Simulation summary

Calculations on the point defect Pb_Al in cubic InAl3P4 in P-43m (atomically ordered alloy) with DFT-r2SCAN (remark: this charge state isn't settled) yield a Bader charge on Pb for defect charge state q = +1 of 0.77 e and a Bader charge on Pb for defect charge state q = -1 of 0.68 e.